crystal & theory & remark & result \\
\hline
hexagonal MoS2 (0001) covered by 1T-PtTe2 (0001) & r²SCAN+rVV10 & - & smallest cross-interface atomic separation 3.46 Å; potential step due to the interface dipole -0.151 eV \\
orthorhombic Ir2Si (001) contact to rhombohedral Bi2Se3 (0001) & r²SCAN+rVV10 with HSE06 band edges & this method failed a lab check: a barrier's change between two metals on one substrate & ΦBp 0.656 eV \\